DFT results

| Crystal | Functional | Remark | Static dielectric constant |
|---|---|---|---|
| amorphous germanium-antimony-selenium (6 at.% Ge, 46 at.% Sb and 48 at.% Se) | r²SCAN | a learned potential made the glass | 26.0 |
| a-Si24.6B5.3Y5.3O64.9 | r²SCAN | a learned potential made the glass | 5.36 |
| amorphous Zn60In30W10 oxide | r²SCAN | a learned potential made the glass | 16.1 |
| a-Ta16.8Hf8.9Zr4.9O69.5 | r²SCAN | a learned potential made the glass | 20.4 |
| a-Ba4.5Te30.3O65.2 | r²SCAN | a learned potential made the glass | 25.1 |
| a-Si38.1O33.4N28.5 | r²SCAN | a learned potential made the glass | 5.50 |
| a-Ta16Zr8.3La7.7O68.1 | r²SCAN | a learned potential made the glass | 21.5 |
| a-Zn14.1Ga12.8In9.9Al6O57.2 | r²SCAN | a learned potential made the glass | 11.5 |